B-tantala, molybdenum interstitial defect; r²SCAN with HSE06 band edges (remark: a lower state may be missing; a further charge may be stable); highest stable defect charge state 6 e; lowest stable charge state q 0.00 e